Simulation summary

* MnCuGe [R3m]: r2SCAN meta-GGA bulk modulus 96 GPa
* La3Cu3Bi4 [I-43d]: HSE06 hybrid DFT computed band gap 0.5 eV
* monoclinic Cs2CO3 [P2_1/c]: r2SCAN meta-GGA magnetic moment 0.0 μB per atom
* rhombohedral La2O2Br [R-3m]: r2SCAN+rVV10 magnetic moment 0.0 μB per atom
* hexagonal LuPdPb [P-62m]: r2SCAN meta-GGA formation energy -0.7 eV per atom
* cubic LuCrF6 [Fm-3m]: r2SCAN+U formation energy -3.7 eV per atom
* tetragonal EuBeF4 [I4_1/a]: r2SCAN+rVV10 largest atomic moment 6.79 μB, magnetisation 1.12 T, lead of parallel spins over the best other order 1 meV per magnetic atom
* monoclinic HfGeF8 [C2/c]: r2SCAN meta-GGA volume 14 Å³ per atom
* cubic Lu10Mn12AlC18 [I-43m]: r2SCAN meta-GGA density 8.92 g/cm³, energy above competing phases -2 meV/atom, cohesive energy 5.80 eV/atom, states at Fermi level 0.24 per eV per atom
* orthorhombic Ca2SbI [Pnma]: r2SCAN meta-GGA density 3.99 g/cm³, energy above competing phases 55 meV/atom, cohesive energy 3.43 eV/atom
* monoclinic GdZrF7 [P2_1]: r2SCAN meta-GGA shear modulus 30 GPa, Young's modulus 74 GPa
* orthorhombic TaI2Cl3 [Pmmn]: r2SCAN+D4 magnetic moment 0.0 μB per atom